DFT results

PBEsol ΔSCF on r²SCAN+rVV10 geometries run on amorphous SiO2 with 4.1 Si-CH3 per nm², C atom (in C4F5; bonded to F and 2 C) of reacted hexafluorobutadiene (split into C5H3F5 (with CH3 from the slab, with no bond to the surface) and F (on Si)), coverage 0.69 per nm² (remark: not checked against measurements; one small patch, and a learned potential made the glass; other products may be lower) finished: core-level C 1s binding-energy shift (relative to C bonded to 2 C and F in gaseous C4F6) = -0.51 eV